{"compound": "orthorhombic TaNbWSi6", "space_group": "Fmm2", "method": "GGA-PBEsol", "lowest optical phonon at the zone centre (negative if imaginary) [cm⁻¹]": 119.4}
{"compound": "Ca3Ni7Ge2", "space_group": "R-3m", "method": "GGA-PBEsol", "volume [Å³/atom]": 14.8}
{"compound": "monoclinic Ba2SrWO6", "space_group": "C2/m", "system": "phosphorus-for-oxygen substitution (5-fold site), 1 out of 24", "method": "HSE03", "computed widest gap near the Fermi level [eV]": 1.196, "computed gap between filled and empty levels [eV]": 1.196, "net spin moment of the cell [μB]": 1, "largest spin moment on one atom [μB]": 0.499}
{"compound": "monoclinic Si4SeS3", "space_group": "C2", "method": "r2SCAN+rVV10", "mean distance from S to its 2 nearest neighbours [Å]": 2.161, "mean distance from Se to its 2 nearest neighbours [Å]": 2.303}
{"compound": "orthorhombic Mg3CrN4", "space_group": "Pmn21", "system": "silicon-for-nitrogen substitution (site 1 of 3), doped with 12.5% silicon", "method": "vdW-DF3-opt2", "computed widest gap near the Fermi level [eV]": 0.212, "computed gap between filled and empty levels [eV]": 0.000}
{"compound": "Ba2In", "space_group": "Pnma", "system": "(100) surface, 7.8 Å film", "method": "r²SCAN", "work function [eV]": 2.22}
{"compound": "trigonal YPt2Al3", "space_group": "P-3m1", "system": "neutral yttrium-on-platinum antisite, periodic cell with 54 atoms", "method": "BEEF-vdW", "density of states within about 0.4 eV of the Fermi level [states/eV per atom]": 0.379}
{"compound": "tetragonal CaSnS2", "space_group": "P4/nmm", "method": "HSE", "computed band gap [eV]": 0.85}
{"compound": "orthorhombic MgPb4S4Se", "space_group": "Imm2", "method": "GGA-PBEsol", "hole mass (harmonic mean over directions) [m_e]": 0.226}
{"compound": "hexagonal MoTe2", "space_group": "P-6m2", "method": "revTPSS", "hole mass (harmonic mean over directions) [m_e]": 0.878}
{"compound": "tetragonal Ti2WCo", "space_group": "P4/mmm", "system": "neutral vacant titanium site, 32-atom host supercell, chemical potentials taken from the elemental phases", "method": "MACE-MPA-0 (machine-learned potential)", "defect formation energy [eV]": 3.18}
{"compound": "monoclinic Pd3AuTe8", "space_group": "C2/m", "system": "neutral vacant tellurium site (site 3 of 3), 36-atom host supercell, chemical potentials taken from the elemental phases", "method": "rev-vdW-DF2", "remark": "doubtful: it includes the strain energy of another functional's geometry", "defect formation energy [eV]": 1.58}
{"compound": "monoclinic Ni4AgPdSn8", "space_group": "C2/m", "method": "GGA-PBEsol", "energy of formation [eV/atom]": -0.28}
{"compound": "monoclinic Pd8Te7Cl", "space_group": "Cm", "system": "close dopant pair", "method": "MS0", "density of states within about 0.4 eV of the Fermi level [states/eV per atom]": 0.501}
{"compound": "monoclinic Ca4O3F2(110) slab", "space_group": "C2/m", "system": "12.6 Å thick", "method": "vdW-DF3-opt1", "remark": "doubtful: it includes the strain energy of another functional's geometry", "surface energy [J/m2]": 1.58}
{"compound": "tetragonal MnIr2Al3", "space_group": "P4/mmm", "system": "germanium-for-aluminum substitution (8-fold site), 1 out of 12", "method": "r²SCAN", "lattice constant a [Å]": 2.905, "lattice constant c [Å]": 9.686, "mean distance from the doped site to its 8 nearest neighbours [Å]": 2.577, "change in volume per atom [%]": 0.660}